GaBr₂I in No. 12, on the lattice of ScBr2I | vdW-DF | electron effective mass m*: 0.41 m0
Ba2HfZrF12 in C222, +1% biaxial strain in the (100) plane | r²SCAN (remark: doubtful) | electron effective mass m*: 8.37 m0
BaTl₂MoWO₈ in No. 160 | r²SCAN | electron effective mass m*: 1.72 m0
CuAlC4N4 in P-43m | HSE06 | electron effective mass m*: 2.53 m0
C₁₀H₁₅N₃S₈ in No. 1 | vdW-DF2 | electron effective mass m*: 3.17 m0
Al2Ga2SnO8 in C2/m | PBEsol | electron effective mass m*: 0.32 m0
ordered Rb₀.₂₅Li₀.₇₅InH in No. 6 | AK13 (remark: doubtful) | electron effective mass m*: 0.27 m0
S (elemental sulfur) in No. 154, +4.5% biaxial strain in the (11-20) plane | r²SCAN (remark: doubtful) | electron effective mass m*: 0.69 m0
IrAuS4 in P2/m, +1.5% biaxial strain in the (001) plane | TASK | electron effective mass m*: 0.52 m0
ordered Mg₀.₂₅Zn₀.₅Hg₀.₂₅Se in No. 40 | PBEsol | electron effective mass m*: 0.07 m0
Sr₃SiO in No. 62, +6.75% shear strain between [010] and [001] | r²SCAN | electron effective mass m*: 0.19 m0
CTe₂ (carbon ditelluride) in No. 166 | r2SCAN+D3(BJ) | electron effective mass m*: 0.85 m0
RbH₂I in No. 59 | rev-vdW-DF2 (remark: doubtful) | electron effective mass m*: 0.51 m0
Li₂Lu₂Pd₂PbSi in No. 160 | HSE06 | electron effective mass m*: 0.31 m0
Li₂HCl in No. 166, +2% biaxial strain in the (0001) plane | PBEsol | electron effective mass m*: 0.47 m0
KMg₄Bi₃ in No. 123 | TM (remark: doubtful: the gap is so narrow that the bands may be inverted) | electron effective mass m*: 0.39 m0
RbKCdO2 in I4mm, +3% biaxial strain in the (001) plane | revTPSS | electron effective mass m*: 0.68 m0
ordered Sc₀.₅Al₂.₅BN₄ in No. 156 | TM | electron effective mass m*: 0.90 m0
ordered GeS₀.₂₅Se₀.₅Te₀.₂₅ in No. 160 | r²SCAN | electron effective mass m*: 0.25 m0
YbVO₄ (ytterbium vanadate) in No. 141 | HLE17 | electron effective mass m*: 1.39 m0
Li₃Y₃Pd₂PtSi₃ in No. 44 | GAM (remark: doubtful: the gap is so narrow that the bands may be inverted) | electron effective mass m*: 0.62 m0
HfSSe in No. 186 | rev-vdW-DF2 | electron effective mass m*: 0.51 m0
NaCl (common salt) in No. 160, +3% biaxial strain in the (11-20) plane | PBEsol+D3 | electron effective mass m*: 0.48 m0
Ca2ZnO3 in P-3m1 | PBEsol+D3(BJ) | electron effective mass m*: 0.38 m0